DFT results

| Formula | Symmetry | System | Functional | Remark | Result | measured |
|---|---|---|---|---|---|---|
| cubic AgLiS | F4̄3m | - | PBE+D3(BJ) | - | elastic constant C44 18.74 GPa; Poisson's ratio (Hill average) 0.358; longitudinal speed of sound in a polycrystal 4.256 km/s; transverse speed of sound in a polycrystal 2.003 km/s; elastic Debye temperature 260.8 K | - |
| monoclinic Al₃YIn₂N₆ | Cm | (001) plane strained biaxially by +1% | GGA-PBEsol | - | volume 13 Å³ per atom | - |
| Hf6TaSi7 | C2/m | - | GGA-PBE | - | density 9.114 g/cm³; mean distance to the nearest neighbour 2.641 Å; lattice constant a 12.50 Å; lattice constant b 3.763 Å; lattice constant c 11.28 Å; β of the conventional cell 95.70 ° | - |
| tetragonal Pd₂Pt | I4/mmm | under uniaxial strain of -1% in the [100] direction | EAM (force field) | - | volume 15 Å³ per atom | - |
| wurtzite MgS | - | - | PBE0@PBE | - | calculated band gap 5.2 eV | - |
| GeO2 | Fm-3m | - | SevenNet-0 (machine-learned potential) | - | formation energy -1.1 eV per atom | GeO2 (phase not stated): formation enthalpy = -580 kJ/mol (298 K) |
| Cs2MoNaF6 | Fm-3m | - | r²SCAN | - | volume 17 Å³ per atom | - |
| rhombohedral HfSSe | R3m | - | PET-OMat-S (machine-learned potential) | doubtful: it includes the strain energy of another functional's geometry | formation energy -1.2 eV per atom | - |
| BiSbS₃ | - | ultrathin sheet, strained +6% along both in-plane axes | DFT-LDA | doubtful: the gap is so narrow that the bands may be inverted | hole mass (harmonic mean over directions) 1.246 m_e | - |
| RuSi | P4/nmm | - | GGA-PBEsol | doubtful: it includes the strain energy of another functional's geometry | formation energy -0.5 eV per atom | RuSi (phase not stated): formation enthalpy = -84.098 kJ/mol |
| rhombohedral TiCrCN | R3m | - | GGA-PBE | - | formation energy -0.7 eV per atom | - |
| monoclinic AlTiIn₂SbAs₃ | Cm | - | GGA-PBEsol | - | density of states within about 0.2 eV of the Fermi level 0.389 states/eV per atom; spin polarisation near the Fermi level 82.39 %; largest spin moment on one atom 0.756 μB | - |
| tetragonal TiHfPb₂O₆ | P4mm | (100) plane strained biaxially by -0.75% | GGA-PBE | - | volume 14 Å³ per atom | - |
| tetragonal Cu₂CeGe₂ | I4/mmm | - | LDA (VWN) | - | largest spin moment on one atom 0.458 μB | ordered moment = 0.74 μB (ThCr2Si2 type, for Ce, incommensurate modulated order, neutron powder diffraction) |
| hexagonal Bi₃Ni₄Sb | P6̄m2 | under uniaxial strain of +1.5% in the [11̄00] direction | GGA-PBEsol | - | density of states within about 0.2 eV of the Fermi level 0.636 states/eV per atom; energy relative to the unstrained cell 1.197 meV/atom; uniaxial stress, positive in tension 1.461 GPa | - |
| rhombohedral InBPAs | R3m | - | DFT-LDA | - | formation energy 0.1 eV per atom | - |